Relaxed structures from a DFT study of CH3C(O)CHC(CH2)O adsorbed on Ir(100)

They can include metastable forms and reference structures, such as a clean host or a free molecule. Learned potentials proposed many of the starting structures, and made any amorphous part.

A slab (C5H6Ir80O2), relaxed in rev-vdW-DF2 with the first 48 atoms held:
93
Lattice="10.9144 0 0 0 10.9144 0 0 0 25" pbc="T T F"
Ir 0 0 6
Ir 2.729 0 6
Ir 5.457 0 6
Ir 8.186 0 6
Ir 0 2.729 6
Ir 2.729 2.729 6
Ir 5.457 2.729 6
Ir 8.186 2.729 6
Ir 0 5.457 6
Ir 2.729 5.457 6
Ir 5.457 5.457 6
Ir 8.186 5.457 6
Ir 0 8.186 6
Ir 2.729 8.186 6
Ir 5.457 8.186 6
Ir 8.186 8.186 6
Ir 1.364 1.364 7.929
Ir 4.093 1.364 7.929
Ir 6.822 1.364 7.929
Ir 9.55 1.364 7.929
Ir 1.364 4.093 7.929
Ir 4.093 4.093 7.929
Ir 6.822 4.093 7.929
Ir 9.55 4.093 7.929
Ir 1.364 6.822 7.929
Ir 4.093 6.822 7.929
Ir 6.822 6.822 7.929
Ir 9.55 6.822 7.929
Ir 1.364 9.55 7.929
Ir 4.093 9.55 7.929
Ir 6.822 9.55 7.929
Ir 9.55 9.55 7.929
Ir 0 0 9.859
Ir 2.729 0 9.859
Ir 5.457 0 9.859
Ir 8.186 0 9.859
Ir 0 2.729 9.859
Ir 2.729 2.729 9.859
Ir 5.457 2.729 9.859
Ir 8.186 2.729 9.859
Ir 0 5.457 9.859
Ir 2.729 5.457 9.859
Ir 5.457 5.457 9.859
Ir 8.186 5.457 9.859
Ir 0 8.186 9.859
Ir 2.729 8.186 9.859
Ir 5.457 8.186 9.859
Ir 8.186 8.186 9.859
Ir 1.358 1.367 11.804
Ir 4.093 1.37 11.804
Ir 6.825 1.369 11.8
Ir 9.553 1.364 11.806
Ir 1.381 4.099 11.814
Ir 4.102 4.097 11.832
Ir 6.815 4.111 11.836
Ir 9.544 4.096 11.814
Ir 1.377 6.828 11.818
Ir 4.095 6.812 11.844
Ir 6.823 6.818 11.822
Ir 9.557 6.826 11.811
Ir 1.364 9.548 11.821
Ir 6.814 9.54 11.822
Ir 9.534 9.538 11.833
Ir 4.083 9.55 11.826
Ir 2.725 0.026 13.632
Ir 5.454 0.029 13.631
Ir 8.183 0.018 13.635
Ir 10.913 0.007 13.635
Ir 0.003 2.722 13.636
Ir 2.728 2.716 13.631
Ir 5.459 2.713 13.642
Ir 8.193 2.7 13.634
Ir 0.006 5.455 13.624
Ir 10.904 8.189 13.635
Ir 2.629 5.431 13.688
Ir 8.262 5.378 13.679
Ir 2.696 8.226 13.717
Ir 5.468 8.243 13.666
Ir 8.185 8.244 13.702
Ir 5.607 5.418 13.815
O 7.854 6.766 15.238
O 4.005 5.82 15.251
C 6.535 6.356 15.552
C 4.18 7.125 15.585
C 5.575 7.529 15.661
C 3.007 7.926 15.831
H 2.147 7.372 16.222
H 3.192 8.882 16.331
H 5.839 8.339 16.356
H 7.303 4.606 16.566
C 6.588 5.421 16.748
H 5.601 4.987 16.952
H 6.918 5.994 17.632

A slab (C5H6Ir80O2), relaxed in rev-vdW-DF2 with the first 48 atoms held:
93
Lattice="10.9144 0 0 0 10.9144 0 0 0 25" pbc="T T F"
Ir 0 0 6
Ir 2.729 0 6
Ir 5.457 0 6
Ir 8.186 0 6
Ir 0 2.729 6
Ir 2.729 2.729 6
Ir 5.457 2.729 6
Ir 8.186 2.729 6
Ir 0 5.457 6
Ir 2.729 5.457 6
Ir 5.457 5.457 6
Ir 8.186 5.457 6
Ir 0 8.186 6
Ir 2.729 8.186 6
Ir 5.457 8.186 6
Ir 8.186 8.186 6
Ir 1.364 1.364 7.929
Ir 4.093 1.364 7.929
Ir 6.822 1.364 7.929
Ir 9.55 1.364 7.929
Ir 1.364 4.093 7.929
Ir 4.093 4.093 7.929
Ir 6.822 4.093 7.929
Ir 9.55 4.093 7.929
Ir 1.364 6.822 7.929
Ir 4.093 6.822 7.929
Ir 6.822 6.822 7.929
Ir 9.55 6.822 7.929
Ir 1.364 9.55 7.929
Ir 4.093 9.55 7.929
Ir 6.822 9.55 7.929
Ir 9.55 9.55 7.929
Ir 0 0 9.859
Ir 2.729 0 9.859
Ir 5.457 0 9.859
Ir 8.186 0 9.859
Ir 0 2.729 9.859
Ir 2.729 2.729 9.859
Ir 5.457 2.729 9.859
Ir 8.186 2.729 9.859
Ir 0 5.457 9.859
Ir 2.729 5.457 9.859
Ir 5.457 5.457 9.859
Ir 8.186 5.457 9.859
Ir 0 8.186 9.859
Ir 2.729 8.186 9.859
Ir 5.457 8.186 9.859
Ir 8.186 8.186 9.859
Ir 1.367 1.361 11.835
Ir 4.082 1.35 11.84
Ir 6.82 1.372 11.797
Ir 9.554 1.358 11.816
Ir 1.363 4.088 11.806
Ir 4.086 4.076 11.818
Ir 6.816 4.097 11.806
Ir 9.542 4.097 11.804
Ir 1.36 6.832 11.816
Ir 4.084 6.837 11.817
Ir 6.819 6.816 11.806
Ir 9.552 6.831 11.822
Ir 6.827 9.545 11.797
Ir 1.366 9.556 11.847
Ir 4.083 9.567 11.838
Ir 9.566 9.554 11.843
Ir 5.498 0 13.632
Ir 8.159 0.005 13.631
Ir 5.478 2.734 13.638
Ir 8.176 2.733 13.633
Ir 10.888 2.76 13.623
Ir 10.91 5.443 13.629
Ir 2.726 5.456 13.632
Ir 5.462 5.455 13.636
Ir 8.18 5.455 13.634
Ir 5.479 8.179 13.635
Ir 8.161 8.181 13.634
Ir 2.827 0.003 13.729
Ir 10.845 0.038 13.718
Ir 2.736 2.825 13.697
Ir 2.768 8.082 13.698
Ir 10.876 8.143 13.715
O 2.337 9.471 15.314
O 2.398 1.35 15.383
C 1.026 9.578 15.598
C 0.274 8.362 15.82
C 0.444 10.9 15.819
C 1.189 1.226 15.883
H 0.876 7.52 16.178
H 10.236 8.488 16.342
H 10.438 10.9 16.411
H 1.141 3.281 16.514
C 0.734 2.308 16.816
H 10.553 2.362 16.87
H 1.119 2.063 17.824

A slab (C5H6Ir80O2), relaxed in rev-vdW-DF2 with the first 48 atoms held:
93
Lattice="10.9144 0 0 0 10.9144 0 0 0 25" pbc="T T F"
Ir 0 0 6
Ir 2.729 0 6
Ir 5.457 0 6
Ir 8.186 0 6
Ir 0 2.729 6
Ir 2.729 2.729 6
Ir 5.457 2.729 6
Ir 8.186 2.729 6
Ir 0 5.457 6
Ir 2.729 5.457 6
Ir 5.457 5.457 6
Ir 8.186 5.457 6
Ir 0 8.186 6
Ir 2.729 8.186 6
Ir 5.457 8.186 6
Ir 8.186 8.186 6
Ir 1.364 1.364 7.929
Ir 4.093 1.364 7.929
Ir 6.822 1.364 7.929
Ir 9.55 1.364 7.929
Ir 1.364 4.093 7.929
Ir 4.093 4.093 7.929
Ir 6.822 4.093 7.929
Ir 9.55 4.093 7.929
Ir 1.364 6.822 7.929
Ir 4.093 6.822 7.929
Ir 6.822 6.822 7.929
Ir 9.55 6.822 7.929
Ir 1.364 9.55 7.929
Ir 4.093 9.55 7.929
Ir 6.822 9.55 7.929
Ir 9.55 9.55 7.929
Ir 0 0 9.859
Ir 2.729 0 9.859
Ir 5.457 0 9.859
Ir 8.186 0 9.859
Ir 0 2.729 9.859
Ir 2.729 2.729 9.859
Ir 5.457 2.729 9.859
Ir 8.186 2.729 9.859
Ir 0 5.457 9.859
Ir 2.729 5.457 9.859
Ir 5.457 5.457 9.859
Ir 8.186 5.457 9.859
Ir 0 8.186 9.859
Ir 2.729 8.186 9.859
Ir 5.457 8.186 9.859
Ir 8.186 8.186 9.859
Ir 9.534 1.346 11.844
Ir 1.357 1.373 11.797
Ir 4.086 1.38 11.816
Ir 6.822 1.371 11.834
Ir 1.359 4.101 11.807
Ir 4.092 4.104 11.825
Ir 6.811 4.085 11.828
Ir 9.536 4.072 11.826
Ir 1.365 6.82 11.81
Ir 4.099 6.833 11.83
Ir 6.814 6.831 11.82
Ir 9.543 6.832 11.817
Ir 1.364 9.54 11.798
Ir 4.1 9.547 11.82
Ir 6.831 9.557 11.809
Ir 9.547 9.558 11.829
Ir 2.695 0.003 13.619
Ir 5.377 0.009 13.642
Ir 0.014 2.73 13.639
Ir 2.702 2.736 13.63
Ir 0.006 5.458 13.638
Ir 2.725 5.468 13.637
Ir 8.184 5.45 13.633
Ir 0.027 8.176 13.636
Ir 2.728 8.19 13.645
Ir 0.031 10.908 13.631
Ir 5.413 2.764 13.704
Ir 8.206 2.8 13.705
Ir 5.453 5.479 13.651
Ir 8.213 8.07 13.696
Ir 5.497 8.252 13.735
Ir 8.263 10.866 13.724
O 7.743 1.273 15.318
O 7.816 9.399 15.263
C 6.43 1.1 15.582
C 6.446 9.34 15.572
C 5.81 10.694 15.696
C 5.666 2.327 15.793
H 6.258 3.135 16.239
H 4.69 2.188 16.269
H 4.882 10.691 16.278
H 6.624 7.412 16.536
C 6.187 8.399 16.736
H 5.108 8.282 16.904
H 6.649 8.819 17.648

A slab (C5H6Ir80O2), relaxed in rev-vdW-DF2 with the first 48 atoms held:
93
Lattice="10.9144 0 0 0 10.9144 0 0 0 25" pbc="T T F"
Ir 0 0 6
Ir 2.729 0 6
Ir 5.457 0 6
Ir 8.186 0 6
Ir 0 2.729 6
Ir 2.729 2.729 6
Ir 5.457 2.729 6
Ir 8.186 2.729 6
Ir 0 5.457 6
Ir 2.729 5.457 6
Ir 5.457 5.457 6
Ir 8.186 5.457 6
Ir 0 8.186 6
Ir 2.729 8.186 6
Ir 5.457 8.186 6
Ir 8.186 8.186 6
Ir 1.364 1.364 7.929
Ir 4.093 1.364 7.929
Ir 6.822 1.364 7.929
Ir 9.55 1.364 7.929
Ir 1.364 4.093 7.929
Ir 4.093 4.093 7.929
Ir 6.822 4.093 7.929
Ir 9.55 4.093 7.929
Ir 1.364 6.822 7.929
Ir 4.093 6.822 7.929
Ir 6.822 6.822 7.929
Ir 9.55 6.822 7.929
Ir 1.364 9.55 7.929
Ir 4.093 9.55 7.929
Ir 6.822 9.55 7.929
Ir 9.55 9.55 7.929
Ir 0 0 9.859
Ir 2.729 0 9.859
Ir 5.457 0 9.859
Ir 8.186 0 9.859
Ir 0 2.729 9.859
Ir 2.729 2.729 9.859
Ir 5.457 2.729 9.859
Ir 8.186 2.729 9.859
Ir 0 5.457 9.859
Ir 2.729 5.457 9.859
Ir 5.457 5.457 9.859
Ir 8.186 5.457 9.859
Ir 0 8.186 9.859
Ir 2.729 8.186 9.859
Ir 5.457 8.186 9.859
Ir 8.186 8.186 9.859
Ir 1.363 1.364 11.824
Ir 4.093 1.372 11.839
Ir 6.819 1.365 11.844
Ir 9.534 1.355 11.829
Ir 1.382 4.079 11.834
Ir 4.092 4.089 11.82
Ir 6.816 4.089 11.815
Ir 9.558 4.097 11.803
Ir 1.359 6.822 11.807
Ir 4.09 6.816 11.804
Ir 6.827 6.819 11.804
Ir 9.557 6.829 11.81
Ir 4.084 9.546 11.807
Ir 1.371 9.565 11.835
Ir 6.825 9.552 11.818
Ir 9.531 9.568 11.84
Ir 0.002 0.001 13.645
Ir 10.902 2.731 13.637
Ir 8.21 2.764 13.628
Ir 2.729 5.477 13.638
Ir 5.46 5.478 13.628
Ir 8.192 5.463 13.63
Ir 10.912 5.462 13.639
Ir 2.729 8.164 13.638
Ir 5.459 8.163 13.622
Ir 8.186 8.161 13.637
Ir 10.913 8.181 13.641
Ir 5.453 10.857 13.649
Ir 2.693 2.788 13.7
Ir 5.498 2.783 13.71
Ir 2.706 10.852 13.695
Ir 8.197 10.911 13.74
O 3.263 1.332 15.33
C 4.596 1.378 15.565
C 5.306 0.087 15.725
O 7.731 0.147 15.838
C 5.212 2.66 15.813
H 4.528 3.447 16.145
H 4.632 10.241 16.154
H 6.172 2.65 16.341
C 6.629 0.084 16.423
C 6.632 10.854 17.912
H 6.319 9.824 18.159
H 7.633 0.116 18.32
H 5.894 0.614 18.371

A slab (C5H6Ir80O2), relaxed in rev-vdW-DF2 with the first 48 atoms held:
93
Lattice="10.9144 0 0 0 10.9144 0 0 0 25" pbc="T T F"
Ir 0 0 6
Ir 2.729 0 6
Ir 5.457 0 6
Ir 8.186 0 6
Ir 0 2.729 6
Ir 2.729 2.729 6
Ir 5.457 2.729 6
Ir 8.186 2.729 6
Ir 0 5.457 6
Ir 2.729 5.457 6
Ir 5.457 5.457 6
Ir 8.186 5.457 6
Ir 0 8.186 6
Ir 2.729 8.186 6
Ir 5.457 8.186 6
Ir 8.186 8.186 6
Ir 1.364 1.364 7.929
Ir 4.093 1.364 7.929
Ir 6.822 1.364 7.929
Ir 9.55 1.364 7.929
Ir 1.364 4.093 7.929
Ir 4.093 4.093 7.929
Ir 6.822 4.093 7.929
Ir 9.55 4.093 7.929
Ir 1.364 6.822 7.929
Ir 4.093 6.822 7.929
Ir 6.822 6.822 7.929
Ir 9.55 6.822 7.929
Ir 1.364 9.55 7.929
Ir 4.093 9.55 7.929
Ir 6.822 9.55 7.929
Ir 9.55 9.55 7.929
Ir 0 0 9.859
Ir 2.729 0 9.859
Ir 5.457 0 9.859
Ir 8.186 0 9.859
Ir 0 2.729 9.859
Ir 2.729 2.729 9.859
Ir 5.457 2.729 9.859
Ir 8.186 2.729 9.859
Ir 0 5.457 9.859
Ir 2.729 5.457 9.859
Ir 5.457 5.457 9.859
Ir 8.186 5.457 9.859
Ir 0 8.186 9.859
Ir 2.729 8.186 9.859
Ir 5.457 8.186 9.859
Ir 8.186 8.186 9.859
Ir 1.358 1.378 11.818
Ir 4.092 1.359 11.801
Ir 6.836 1.36 11.828
Ir 9.558 1.366 11.822
Ir 1.369 4.096 11.816
Ir 4.095 4.095 11.805
Ir 6.823 4.101 11.831
Ir 9.553 4.096 11.843
Ir 1.354 6.804 11.828
Ir 4.091 6.828 11.807
Ir 6.827 6.824 11.824
Ir 9.551 6.815 11.83
Ir 1.372 9.544 11.797
Ir 4.098 9.547 11.81
Ir 6.836 9.569 11.839
Ir 9.542 9.561 11.824
Ir 5.429 0.002 13.641
Ir 2.742 2.726 13.633
Ir 5.431 2.728 13.628
Ir 2.746 5.456 13.634
Ir 5.435 5.462 13.634
Ir 0.004 8.205 13.637
Ir 2.732 8.19 13.637
Ir 5.451 8.188 13.64
Ir 8.186 8.192 13.64
Ir 0.046 10.886 13.622
Ir 2.738 10.91 13.631
Ir 0.04 2.646 13.691
Ir 8.152 2.709 13.661
Ir 0.043 5.516 13.697
Ir 8.154 5.495 13.711
Ir 8.151 10.897 13.737
O 10.483 4.019 15.338
C 9.172 4.007 15.629
C 8.473 2.721 15.732
O 8.796 0.352 15.783
C 8.495 5.272 15.817
C 9.123 1.477 16.231
H 7.471 2.807 16.19
H 9.147 6.086 16.151
H 7.538 5.22 16.346
H 0.064 2.123 17.014
C 10.1 1.549 17.356
H 10.412 0.544 17.664
H 9.669 2.102 18.206
